Formula & Symmetry & Theory & Result \\
\hline
triclinic C$_{7}$H$_{3}$O$_{2}$N$_{2}$Cl & P$\bar{1}$ & r2SCAN+rVV10 & per-atom electron population of the occupied C(2p) states 2.6; occupied C 2p band centre relative to the VBM -4.56 eV; per-atom electron population of the occupied H(1s) states 0.7; occupied H 1s band centre relative to the VBM -5.38 eV; per-atom electron population of the occupied O(2p) states 4.3; occupied O 2p band centre relative to the VBM -3.37 eV \\
ScNi9Zn2 & P4/mmm & r2SCAN meta-GGA & per-atom electron population of the occupied Sc(3d) states 2.1; occupied Sc 3d band centre relative to E$_{F}$ -2.53 eV; per-atom electron population of the occupied Ni(3d) states 8.9; occupied Ni 3d band centre relative to E$_{F}$ -1.87 eV; per-atom electron population of the occupied Zn(3d) states 10; occupied Zn 3d band centre relative to E$_{F}$ -7.20 eV \\